transition-state theory on r²SCAN+rVV10 predicts that the ligand transfer O* + CF4 → O-CF3* + F*, which hands F to a top Hf atom (originally bonded to 6 O) on bare monoclinic HfO2(-111) (1.31 nm² cell) (remark: not checked against measurements) has a log10 of the rate per empty site in s⁻¹ for gas-phase reactant at 1 Torr crossing the barrier at 150 °C of -17.0, a log10 of the rate per empty site in s⁻¹ for gas-phase reactant at 1 Torr crossing the barrier at 250 °C of -13.3, a log10 of the rate per empty site in s⁻¹ for gas-phase reactant at 1 Torr crossing the barrier at 350 °C of -10.8, a log10 k_ads→TS (s⁻¹) at 150 °C, adsorbed state as reactant of -11.2, a log10 k_ads→TS (s⁻¹) at 250 °C, adsorbed state as reactant of -6.7 and a log10 k_ads→TS (s⁻¹) at 350 °C, adsorbed state as reactant of -3.7.
r²SCAN with a full core hole predicts that a random O atom in a-In–Ga–Zn–O with cation ratio In:Ga:Zn = 1:1:2 (without defects) (remark: such values missed their lab check; a learned potential made the glass) has a site-averaged O K-edge XANES onset energy (32 sites, 0.25 Mb cross-section criterion, 1 eV broadening, energy scale aligned with the measured ZnO peak) of 532.07 eV, a minimum O K-edge absorption onset over 32 sites (cross-section threshold 0.25 Mb, 1 eV broadening, calibrated to the measured ZnO peak) of 531.24 eV, a photon energy at which the O K-edge absorption cross-section rises to 0.25 Mb (highest of 32 sites, 1 eV broadening, calibrated on the experimental ZnO peak) of 532.68 eV, a 1σ spread in the O K-edge onset energy across 32 sites of 0.37 eV, an O K-edge absorption onset averaged over the 3 sites bonded to 2 Ga and 1 Zn (0.25 Mb threshold, 1 eV broadening, calibrated to the measured ZnO peak) of 532.59 eV and an O K-edge absorption onset averaged over the 4 sites bonded to 1 Ga and 2 Zn (0.25 Mb threshold, 1 eV broadening, calibrated to the measured ZnO peak) of 532.27 eV.
GGA-PBEsol predicts that Ag migration by the interstitial mechanism in 4H-SiC in P63mc (path: the lowest for long-range travel within one plane, charge +1) (remark: not checked against measurements) has a migration barrier of 0.38 eV.
HSE06 (partly with r²SCAN force constants) + T-matrix and Boltzmann transport predicts that zinc substituting for indium in c-indium sesquioxide (In(C2) site, q = -1, without phonon-carrier scattering, n_def = 1e20 cm⁻³) (remark: the same calculation in r2SCAN missed its lab check on dopants that give free carriers) has a κ_lat at 300 K with the defects modeled as pure mass disorder of 12.5 W/(m·K).
transition-state theory on rev-vdW-DF2//r²SCAN+rVV10 gives MoCl5 adsorbed on a full inhibitor layer of p-toluidine (bound by toluidine → C7H8N* + ½ H2; 2.0 per nm²) on bare molybdenum(110) (surface cell area 1.54 nm²) (remark: not checked against measurements; the adsorbed precursor is ionized, so this holds only at about one per cell; with estimated vibrations) an Arrhenius E_des for intact molecular desorption at 400 °C of 2.42 eV, a base-10 logarithm of the rate constant for desorption of the intact molecule in s⁻¹ at 250 °C of -6.5, a base-10 logarithm of the rate constant for desorption of the intact molecule in s⁻¹ at 400 °C of -1.3 and a base-10 logarithm of the rate constant for desorption of the intact molecule in s⁻¹ at 550 °C of 2.0.
r²SCAN+rVV10 gives an unsupported (001) nanosheet comprising 4 cationic layers of t-ZrO2 (P42/nmc) (indexing cell: 3.6 × 3.6 × 5.2 Å, surface substitution: O → 2 F, count on each face: 2 per 26 Å² cell) (remark: not checked against measurements; the film left that phase as it relaxed, and what it became depends on the search) an average cation Bader charge in cation layer 1 from the surface (averaged over both surfaces) of 2.79 e and an average cation Bader charge in cation layer 2 from the surface (averaged over both surfaces) of 2.69 e.
r²SCAN on r²SCAN+rVV10 geometries predicts that a Cl atom (bonded to Zr, and to Si of the surface) of intact adsorbed ZrCl4 on clean NiSi(010) (Pnma setting, b the shortest axis) (adsorbed at an areal density of 0.89/nm²) (remark: the thin slab distorts; the surface is metastable, as it has a lower form; a bond of the surface opens) has a ground-state partial charge on Cl from Bader analysis of -0.73 e, a Bader charge of Cl with the core hole (hole charge included) of -0.10 e and an adsorbate's uptake of Bader electrons in response to core ionisation (overstates the charge transfer) of 0.52.
r²SCAN-D4//ωB97X-D3(BJ) predicts that the gas-phase ligand exchange MoF5 + Zn(C2H5)2 → Mo(C2H5)F4 + Zn(C2H5)F (remark: not checked against measurements) has a ΔH of reaction at 298 K of -43.8 kJ mol⁻¹.